Computed values

PtPb2 (No. 164) by r²SCAN+rVV10 → N(E) within ~0.2 eV of EF 0.445 states/eV per atom, mean Fermi velocity ⟨vF⟩ 9.988 10⁵ m/s
Ba3SrTa2O9 (No. 194), (10-10) biaxial strain, ε = -2.4% by GGA-PBEsol → calculated min. direct gap 3.829 eV
CdZn2Te3 (No. 20) by revPBE+D3 → hole effective mass (harmonic mean over directions) 0.199 mₑ, modulus of rigidity (Hill average) 15.90 GPa, polycrystalline Young's modulus (Hill) 42.90 GPa, Poisson's ratio (Hill) 0.349, longitudinal wave velocity of the polycrystalline aggregate 3.500 km s⁻¹
PbSi5N8 (No. 166), (0001) biaxial strain, ε = +1.5% by GGA-PBEsol → cell volume per atom 10 Å³/atom